Simulation summary

At the r2SCAN-D4//ωB97X-D3(BJ) level, the gas-phase abstraction Sb(N(CH$_{3}$)$_{2}$)3 + OH → Sb(CH$_{3}$NCH$_{2}$)(N(CH$_{3}$)$_{2}$)2 + H$_{2}$O shows a ΔH of reaction at 298 K of -119.9 kJ mol⁻¹.

According to RPBE, Ag_4/RuO$_{2}$(110) (clean surface) (before reaction with the surface) (remark: the same calculation in r2SCAN+rVV10 missed its lab check; the slab's magnetism may be an artefact) has an energy difference between heaped or upright and flat-lying structures (former minus latter) of 0.02 eV.